DFT results

1. low-density a-InGaZnO₄ model with ρ = 5.53 g·cm⁻³, O atom (bonded to 1 Ga and 2 Zn; to 1 Ga and 3 Zn without the defect; 3.49 Å from the defect) at interstitial H (charge -1; as a hydroxyl; nearest metals Ga at 2.2 Å, Zn at 2.4 Å, In at 2.7 Å, Ga at 2.8 Å and Zn at 2.9 Å): r2SCAN (remark: not checked against measurements; a learned potential made the glass; metals trap two of the electrons, and in HSE06 such forms are almost never as stable as charge +1; includes a lasting rearrangement of the glass; without the cell's charged background, about 0.2 eV higher per unit of positive charge; with the core hole its sign may differ) O 1s XPS binding energy shift (initial-state approximation) referenced to the mean of all O sites in the defect-free film -0.29 eV, O 1s binding energy shift in the initial-state approximation, relative to the same atom without the defect -0.43 eV